Calculated properties

Calculations on D019 MoCo₃ ((0001)-plane biaxial strain: +1%) with GGA-PBEsol yield a magnetic moment of 0.19 μB per atom.

Calculations on Mn3Se4 (P63/m) with LDA yield a magnetic moment of 1.16 μB per atom.

With HSE, we obtain for Fe3Co3Ni (I4mm) (+2.4% biaxial strain in the (110) plane, other dimensions held) a magnetic moment of 2.21 μB per atom.

Calculations on Cr₃NbZr₂N₆ (P3m1, trigonal) (lattice fixed to that of Cr₃NbTi₂N₆) with TASK yield a magnetic moment of 0.61 μB per atom.